DFT results

| Crystal | Symmetry | Case | Functional | Result |
|---|---|---|---|---|
| Ra2Cr2Ti4O13 | C2/m | - | r2SCAN+U | average Bader volume of Ra 26.4 Å^3; average Bader volume of Cr 7.6 Å^3; average Bader volume of Ti 7.0 Å^3; average Bader volume of O 13.4 Å^3 |
| Ti2Ra3S7 | I4/mmm, No. 139 | - | r2SCAN+rVV10 | in-plane (ab) electron effective mass 0.17 m₀ |
| LaNaFr2Br6 | Fm-3m, No. 225 | - | HSE06 | computed Eg^dir 5.46 eV; computed Eg^SOC 5.35 eV; computed direct gap Eg,dir with spin-orbit coupling included 5.35 eV |
| Rh2Si | Pnma | - | r2SCAN | cell volume per atom 13.1 Å³/atom |
| Sn4SrTe5 | Immm, No. 71 | - | r2SCAN+rVV10 | nearest-neighbour bond length d(Sn–Te) 3.16 angstrom; nearest-neighbour bond length d(Sr–Te) 3.20 angstrom |
| IrRhMnTi | F-43m, No. 216 | 193Ir Mössbauer spectrum | r2SCAN | Ir isomer shift relative to Ir metal 0.87 mm/s; Ir Mössbauer ΔEQ 0.00 mm/s |
| AlZnAsS | R3m, No. 160 | - | GW (G0W0 from r2SCAN) | computed electronic band gap 2.68 eV |
| Ag2Y2Ca | P4/mbm, No. 127 | - | r2SCAN | CIE L* 82; a* value -1; color parameter b* 14; chroma (C*ab) 14 |